DFT results

F6Rb2Zr (space group #164)
functional: LDA
highest zone-center phonon frequency with LO-TO splitting: 598 cm-1